| Crystal | Symmetry | Functional | Theoretical energy band gap [eV] |
|---|---|---|---|
| monoclinic AlGa₃CaSr₃Li₄N₈ | Pm, no. 6 | DD-RSH-CAM with spin-orbit coupling | 3.90 |